Compound & Symmetry & System & Functional & Remark & Result \\
\hline
amorphous In-Ga-O with In:Ga = 1:2 & - & O atom (neighbours Ga at 1.93 Å (which has 6 O), Ga at 1.97 Å (5 O), Ga at 2.20 Å (4 O), In at 2.21 Å (6 O); 3.07 Å from the defect) at an O vacancy holding one H (charge 0; as H on metal; the missing O was bonded to 2 In and 1 Ga; nearest metals In at 1.8 Å, Ga at 1.9 Å, In at 2.4 Å, Ga at 3.2 Å and Ga at 3.3 Å) & LAK on r²SCAN geometries & a learned potential made the glass; it may ionize in a larger cell; this form is never the stable one in HSE06 & l = 0 component of the spin population in the atom's PAW augmentation sphere 0.006 electrons; p component of the local spin magnetization in the PAW sphere 0.049 electrons \\
gas-phase electron-impact dissociative ionization e + GaCl2I → GaClI⁺ + Cl + 2e & - & - & B2GP-PLYP-D3(BJ)//ωB97X-D3(BJ) & not checked against measurements & 0 K thermochemical threshold energy 11.68 eV \\
hydroxylated m-ZrO2(-111) with 4.5 bridging OH/nm² & - & reaction Ru(tmm)(CO)3 → Ru(tmm)(CO)2* + CO (Ru(tmm)(CO)3 = tricarbonyl(trimethylenemethane)ruthenium) at a full inhibitor layer of acetylacetone (enol) (bound by Hacac + OH* → C5H7O2* + H2O; 3.0 per nm²), less one molecule per cell,, A = 1.33 nm², P = 10 Pa & transition-state theory on r²SCAN+rVV10 & not checked against measurements; a spectator ligand has slipped on or left its metal; the reference layer relaxed to a lower form; with estimated vibrations & Arrhenius Ea of the reaction from the adsorbed state at 250 °C 1.91 eV; log10 of the prefactor of the reaction from the adsorbed state in s⁻¹ at 250 °C 12.9; log10 of the rate constant from the adsorbed state in s⁻¹ at 250 °C -5.6; log10 of the backward rate constant (s⁻¹) at 250 °C 9.9; log10 of the fraction of impinging molecules that react at 250 °C -18.4 \\
regular As-As bond near the Al2O3/As-terminated In0.5Ga0.5As(001) interface & - & 1.2 Å into the In0.5Ga0.5As from interface 1, the upper As-terminated (001) face of In0.5Ga0.5As against Al2O3, total charge 0, reaction: among the atoms of As-As + H2O, a step that breaks As-Al and O-H and forms As-H & r²SCAN & one path at one site in one model; a more direct path may be much lower; only H's modes are counted; not checked against measurements & change in forward barrier height due to zero-point energy, for hydrogen -0.179 eV; ZPE correction to Ea,fwd with D in place of H -0.127 eV; change in reverse barrier height due to zero-point energy, H case -0.073 eV; change in reverse barrier height due to zero-point energy, D case -0.051 eV; ZPE(final state) − ZPE(initial state), H isotope -0.107 eV; ZPE(final state) − ZPE(initial state), D isotope -0.076 eV \\
transition state of the gas-phase silylation Ir(acac)(cod) + SiH4 → Ir(SiH3)(cod) + Hacac & - & singlet path, step 1 of 2; Hacac: acetylacetone (enol), acac: acetylacetonate, cod: 1,5-cyclooctadiene & ωB97X-D3(BJ) & - & modulus of the imaginary frequency ω‡ 99 1/cm; r_Ir–H (extra reactant–reactant bond) 2.08 Å; order of the additional iridium-hydrogen bond between the two reacting species from Mayer analysis 0.14; net charge of the first reactant fragment from Hirshfeld population analysis 0.02 e \\
4H-SiC & - & Nb-for-Si substitution, 4H polytype, charge +1, on the Si site with 4 C at 1.88 to 1.89 Å, atom: C with 4 Si at 1.90 to 1.93 Å, 3.0 Å from the defect & HSE06 ΔSCF on r²SCAN geometries & such values missed their lab check & C 1s BE shift referenced to the same crystallographic site in the pristine host 0.60 eV; C 1s BE shift referenced to the mean over C sites in the pristine host 0.63 eV \\
[CH3][N]1[Si]2[N]([CH3])[C]12[CH3] adsorbed on Ru(10-11) & - & - & rev-vdW-DF2 & a bond is so stretched that an adsorbate may be little more than its pieces & minimum adsorbate–surface N–Ru distance 2.13 Å; minimum adsorbate–surface Si–Ru distance 2.44 Å; minimum adsorbate–surface C–Ru distance 2.16 Å; longest C–N bond in the adsorbed species 1.48 Å; intramolecular N–Si bond length of the adsorbed species 1.90 Å; carbon–carbon bond length in the adsorbate 1.51 Å \\
O vacancy with 2 N in place of 2 O beside it near the interface of amorphous Al2O3 on bixbyite In2O3(001) & - & 0.0 Å inside the bixbyite In2O3 layer, measured from interface 1 & HISS & one site in one model; includes a wider rearrangement of the stack; the same calculation in HSE06 missed its lab check & +4/+3 thermodynamic transition level with respect to the VBM of bixbyite In2O3 3.32 eV \\
amorphous In-Ga-O with In:Ga = 1:5 & - & O atom (bonded to 1 In and 2 Ga; to 2 In and 2 Ga without the defect; 2.40 Å from the defect) at an O vacancy holding two H (charge +2; as one H on metal and a hydroxyl; the missing O was bonded to 1 In and 3 Ga; nearest metals Ga at 1.9 Å, Ga at 2.2 Å, Ga at 2.3 Å, In at 2.5 Å and Ga at 3.6 Å) & r²SCAN & such values missed their lab check; a learned potential made the glass; the sign means little, as η is near 1 & ¹⁷O quadrupolar coupling constant C_Q -3.20 MHz; EFG asymmetry parameter η 0.96 \\
gas-phase dissociative ionization e⁻ + EtPO3H2 → CH3CHP(O)(OH)2 + H⁺ + 2 e⁻ & - & parent molecule: ethylphosphonic acid & CCSD(T)//ωB97X-D3(BJ) & not checked against measurements & 0 K thermochemical threshold energy 17.83 eV \\
vapor-phase abstraction reaction of SiH2I2 with hydrogen atoms producing SiHI2 and H2 & - & - & transition-state theory with Eckart tunneling on PBE0-D3(BJ)//ωB97X-D3(BJ) & - & log₁₀[k∞(100 °C)/(cm³ molec⁻¹ s⁻¹)] -10.2; log₁₀[k∞(200 °C)/(cm³ molec⁻¹ s⁻¹)] -10.1; log₁₀[k∞(300 °C)/(cm³ molec⁻¹ s⁻¹)] -10.0; log₁₀[k∞(400 °C)/(cm³ molec⁻¹ s⁻¹)] -10.0 \\
CH3C(N)NC(CH2)CH2 adsorbate on Ni-terminated δ-Ni2Si(100) (lattice axes b < a < c) & - & - & rev-vdW-DF2 & - & adsorbate net charge from Bader charge analysis -1.25 e; adsorption-induced work function shift Δφ for a surface area of 1.05 nm² per adsorbate -0.20 eV; highest harmonic vibrational frequency of the adsorbate 3079 1/cm \\
the gas-phase abstraction MoO2Br2 + H → MoO2Br + HBr & - & - & PW6B95-D3(BJ)//ωB97X-D3(BJ) & the same calculation in ωB97M-V missed its lab check on activation energies; a far lower saddle may exist & enthalpic barrier at 298 K from infinitely separated reactants along the doublet reaction path 18.3 kJ/mol \\
SiGe (F-43m) with In on 6.25% of the Ge sites (1.5×10²¹ cm⁻³) & - & ordered alloy, periodic array of neutral dopants, at the undoped r2SCAN lattice, no spin-orbit coupling & TASK on r²SCAN geometries & not checked against measurements & EF depth below EV (undoped host in the RBA, same hole density p) 0.501 eV; DOS at the Fermi level in the rigid-band approximation (undoped host, same hole density) 5e+21 per eV per cm³ \\
amorphous HfO2 surface bearing 6.7 OH groups per nm² & - & reaction ZrCl4 → ZrCl3* + Cl*, A = 1.19 nm², P = 10 Pa & transition-state theory on r²SCAN+rVV10 & this method missed its lab check on sticking probabilities; includes a surface proton's move; one patch of a glass that a learned potential made & log10 of the prefactor of the reaction from the adsorbed state in s⁻¹ at 250 °C 13.4; log10 of the rate constant from the adsorbed state in s⁻¹ at 250 °C 4.6 \\
diamond cubic Si & Fd-3m & vanadium (V, which isn't a vacancy) on Si's site, charge 0, spin 1/2, about D2d symmetry, nucleus: Si with 3 Si at 2.35 Å and 1 V at 2.45 Å, 2.45 Å from the atom with the most spin, mean of 4 alike & DD-PBE0 on HSE06 geometries & the ground state is unsure; sensitive to the k-mesh & Voronoi atomic spin population ρ -0.042 electrons \\